[PBE+U] trigonal Cr₂AgK₂RbO₈ in #164: computed bandgap = 2.58 eV